Calculated properties

compound  symmetry  system  theory  result
ordered In0.25Al0.75As0.5P0.5  Amm2, No. 38  superlattice with a 3 + 3 repeat  r²SCAN  mean nearest-neighbour (NN) distance of phosphorus for a coordination number of 4 2.432 Å
ordered GaAs0.5P0.5  P2/m, No. 10  superlattice with a 1 + 1 repeat  PBE  mean nearest-neighbour (NN) distance of phosphorus for a coordination number of 4 2.390 Å; mean nearest-neighbour (NN) distance of arsenic for a coordination number of 4 2.465 Å
In4AsPSb2  P2221  2 + 2 superlattice  PBEsol  mean nearest-neighbour (NN) distance of phosphorus for a coordination number of 4 2.596 Å